rhombohedral BiInF6 (space group R-3, No. 148) by PET-MAD-S 1.6 (machine-learned potential) => ΔE_f -2.67 eV/atom
hexagonal Ba2Cu2BiAs (space group P-6m2, No. 187) by DFT (LDA) => calculated energy gap 0.00 eV
orthorhombic Ru3CoAgAl4 (space group Fmm2, No. 42), (001) biaxial strain, ε = +2.4% by DFT-PBEsol => spin polarization near the Fermi level -34.09 %, highest spin moment of any atom 1.609 μ_B, energy difference ΔE with respect to the unstrained lattice 9.395 meV atom⁻¹, mean in-plane stress σ_∥ (positive = tensile) 4.640 GPa
Ca2HfTiO6 (space group I4/m), +0.8% uniaxial strain along [100] by LAK => calculated minimum direct band gap 3.679 eV